{"formula": "YAl3N4", "sg": "Cm", "case": "Ni on Al's site, an ordered alloy, on the 2a site with 4 N neighbours at a mean 1.96 Å", "xc": "r2SCAN meta-GGA", "minimum Ni–N interatomic distance in charge state -2 [Å]": 2.02, "nickel displacement from the lattice site in the -2 charge state [Å]": 0.63}
{"formula": "ScAl7N8", "sg": "Cm", "case": "Ni on Al's site, an ordered alloy, on the 2a site with 4 N neighbours at a mean 1.91 Å", "xc": "HSE06 hybrid DFT", "minimum Ni–N interatomic distance in charge state +3 [Å]": 1.73, "nickel displacement from the lattice site in the +3 charge state [Å]": 0.73, "minimum Ni–N interatomic distance in charge state +1 [Å]": 1.87, "nickel displacement from the lattice site in the +1 charge state [Å]": 0.10, "minimum Ni–N interatomic distance in charge state 0 [Å]": 1.90, "nickel displacement from the lattice site in the 0 charge state [Å]": 0.01}